Within r2SCAN meta-GGA, V4Co5Sb5 (I-4) (+2% biaxial strain in the (100) plane) (remark: doubtful) is found to have an effective mass of electrons of 1.20 m₀.
CrRh$_2$ (Pnma, orthorhombic) was studied in r2SCAN meta-GGA, where its bulk modulus B equals 288 GPa.
CdHg4SeTe4 (Imm2) was studied in SevenNet-l3i5 (machine-learned potential), where its lowest Γ-point phonon frequency excluding acoustic modes (imaginary reported as negative) equals 18.94 cm⁻¹.
Within SevenNet-l3i5 (machine-learned potential), Mg$_2$ZrTiPd$_4$Bi$_4$ (I-4, tetragonal) is found to have a lowest Γ-point phonon frequency excluding acoustic modes (imaginary reported as negative) of 50.15 cm⁻¹.